[rVV10] rhombohedral Pt2S6V [R-3], ferromagnetic: formation energy = -0.56 eV/atom
[HSE06] Sc2FeSn4Ge2 [I4/mmm]: formation energy = 0.00 eV/atom
[r2SCAN] Ru2Co3PtAl2 [Pmmm]: formation energy = -0.13 eV/atom
[TPSS] orthorhombic ordered CaHf0.5Zr1.5Ir2 [C222] (remark: doubtful: it includes the strain energy of another functional's geometry): formation energy = -0.62 eV/atom
[r2SCAN-L] tetragonal Al2Fe2Y [I4/mmm], ferromagnetic (remark: doubtful: it includes the strain energy of another functional's geometry): formation energy = -0.23 eV/atom
[HSE06] tetragonal CaGa2Te4 [P-42m] (remark: doubtful: it includes the strain energy of another functional's geometry): formation energy = -0.71 eV/atom
[HSE06] orthorhombic GePtSiTi [Pmn2_1] (remark: doubtful: it includes the strain energy of another functional's geometry): formation energy = -0.52 eV/atom
[WC] trigonal MgMn3SSe3 [P3m1] (remark: doubtful: it includes the strain energy of another functional's geometry): formation energy = -0.46 eV/atom
[vdW-DF3-opt1] rhombohedral BaGe2Pt [R-3m]: formation energy = -0.73 eV/atom
[HSE06] tetragonal AlS3Y4 [I4/mmm]: formation energy = -1.76 eV/atom
[LDA] tetragonal Cd3SeSn2Te4 [I4mm] (remark: doubtful: it includes the strain energy of another functional's geometry): formation energy = -0.27 eV/atom
[RPA@PBEsol] cubic AgAlCuPt [F-43m] (remark: doubtful: it includes the strain energy of another functional's geometry): formation energy = -0.21 eV/atom
[r2SCAN] monoclinic Ni3PtSb4Ti3 [Cm]: formation energy = -0.69 eV/atom
[SevenNet-0 (machine-learned potential)] MgGeN2 [R-3m]: formation energy = -0.38 eV/atom
[LDA] trigonal ordered In0.25Al0.75Sb0.625As0.375 [P3m1] (remark: doubtful: it includes the strain energy of another functional's geometry): formation energy = -0.19 eV/atom
[LDA] tetragonal Mo5TaTiW [I4mm] (remark: doubtful: it includes the strain energy of another functional's geometry): formation energy = -0.13 eV/atom
[PBEsol] hexagonal CrHf2N [P6_3/mmc] (remark: not the ground state): formation energy = -0.68 eV/atom
[optPBE-vdW] trigonal AgAl6NiPt2 [P3m1]: formation energy = -0.65 eV/atom
[PET-OMat-S (machine-learned potential)] orthorhombic Cu2NbNi2Rh [Imm2]: formation energy = -0.16 eV/atom
[PBEsol] tetragonal CuMg5Rh [P4/mmm]: formation energy = -0.11 eV/atom
[PBEsol] rhombohedral CaO6Y2Zr [R3]: formation energy = -3.52 eV/atom
[r2SCAN] rhombohedral Cr3Ge2V3 [R32] (remark: doubtful: it includes the strain energy of another functional's geometry): formation energy = -0.20 eV/atom
[PET-OMAD-S (machine-learned potential)] triclinic CaMgMo2N6 [P1]: formation energy = -0.63 eV/atom
[PET-OMAD-S (machine-learned potential)] HfRhSn [Pnma]: formation energy = -0.65 eV/atom